DFT results

4H-SiC (P63mc), Er on C's site, 4H polytype, quasi-cubic (k) C site, charge +3, Er relaxed off the site, like an interstitial beside a vacancy, no free-carrier scattering, averaged over directions | PBEsol (partly with r2SCAN force constants) + T-matrix and Boltzmann transport (remark: the same calculation in r2SCAN missed its lab check on dopants that give free carriers; the defect's scattering is probably a little low; rough, as it's largely extrapolated to long waves; from a small supercell, whose images affect the defect strongly; sensitive to a small gap between the defect's levels) | 300 K lattice thermal conductivity at a defect density of 1E21 cm-3: 24.8 W/m·K